{"formula": "ordered PbS0.75Se0.25", "sg": "R-3m", "case": "neutral vacant Se site (Va_Se), supercell size: 32 atoms, reference: pure elements", "xc": "LDA", "remark": "doubtful: it includes the strain energy of another functional's geometry", "formation enthalpy [eV]": 2.34}
{"formula": "ordered CdS0.75Se0.25", "sg": "P3m1", "case": "neutral vacant S site (Va_S) (site 3 of 3), supercell size: 32 atoms, reference: pure elements", "xc": "PET-OMat-S (machine-learned potential)", "formation enthalpy [eV]": 2.71}